Compound & Space group & Case & Functional & Result \\
\hline
Ca2Ta2O7 & Fd-3m & Fe substituting for Ca, 1 in 8 & r2SCAN & unit cell dimension a 10.43 Å; mean dopant-site bond length (CN = 2) 1.918 Å; ΔV$_{atom}$/V$_{atom}$ -0.672 % \\
CeNi$_2$P$_2$ & I4/mmm, #139 & - & PBEsol & electronic DOS in a window of about ±0.2 eV centered on the Fermi energy 1.048 states/eV per atom \\